Computed values

| Compound | Space group | System | Theory | Remark | Result |
|---|---|---|---|---|---|
| FeSn | C2/m | spins ferromagnetic | DFT (r2SCAN) | doubtful: it includes the strain energy of another functional's geometry | formation energy 0.2 eV per atom |
| Fe7InN2 | Fm-3m | +1.5% biaxial strain in the (001) plane | HISS | - | largest spin moment on one atom 3.086 μB |
| CaV2S4 | Pnma | - | MS-PBEl | - | magnetic moment 0.6 μB per atom |
| RbNaTa2O6 | Amm2 | - | SevenNet-0 (machine-learned potential) | - | volume 13 Å³ per atom |